First-principles data

Zr5In4Al [#123] was studied in r2SCAN, where its elastic constant (C11) equals 174 GPa, its elastic constant (C12) equals 61.9 GPa, its elastic constant (C13) equals 72.5 GPa, its elastic constant (C33) equals 156 GPa, its elastic constant (C44) equals 84.5 GPa and its elastic constant (C66) equals 34.4 GPa. Dy3Ni6Al2 [#229] was studied in r2SCAN, where its colour CIELAB (L*) equals 85, its colour CIELAB (a*) equals -1, its colour CIELAB (b*) equals 12 and its colour CIELAB (C*) equals 12.